- tetragonal La₂Ni₂Cu intermetallic (P4/mbm, No. 127): r²SCAN zz component of the La electric-field-gradient tensor in its principal axis system -5.19 ×10²¹ V/m², EFG asymmetry parameter η at the La site 0.63, La NQCC (absolute value) 25.9 MHz, highest-frequency La NQR line 5.31 MHz, zz component of the Ni electric-field-gradient tensor in its principal axis system 5.25 ×10²¹ V/m², EFG asymmetry parameter η at the Ni site 0.07